{"formula": "YNiCuZn", "sg": "No. 160", "xc": "DFT-PBEsol", "density of states within about 0.2 eV of the Fermi level [states/eV per atom]": 0.564, "mean Fermi velocity [10⁵ m/s]": 5.155}